SiO2(101) surface (α-cristobalite) bearing 4.9 OH/nm² as single silanols, reaction O-H* + SiMe3(NMe2) → O-SiMe2(NMe2)* + CH4 (first ligand exchange), slab model with a 1.63 nm² lateral cell / transition-state theory on HSE06-D3(BJ)//r²SCAN+rVV10 (remark: r2SCAN+rVV10 missed its lab check on barriers; a higher saddle may lie on the way) / log10 of the rate constant of crossing the barrier in s⁻¹ (from the adsorbed state, 100 °C): -16.3 / log10 of the rate constant of crossing the barrier in s⁻¹ (from the adsorbed state, 200 °C): -10.2 / log10 of the rate constant of crossing the barrier in s⁻¹ (from the adsorbed state, 300 °C): -6.3 / log10 of the rate constant of crossing the barrier in s⁻¹ (from the adsorbed state, 400 °C): -3.5
otherwise hydrogen-covered silicon (001)-(2×1) surface with SB steps in the rebonded configuration, reaction SiH3CH3(g) → SiH2CH3* + H* (dissociative adsorption; SiH2CH3 goes to the Ge atom and H to the Si atom) at two neighbouring rebonded atoms at a step's foot (bare Si and bare Ge), slab model with a 4.73 nm² lateral cell / transition-state theory on HSE06-D3(BJ)//r²SCAN+rVV10 (remark: r2SCAN+rVV10 missed its lab check on barriers) / log10 of the rate constant of crossing the barrier in s⁻¹ (from the adsorbed state, 800 °C): 11.1 / log10 of the rate constant of crossing the barrier in s⁻¹ (from the adsorbed state, 1000 °C): 11.3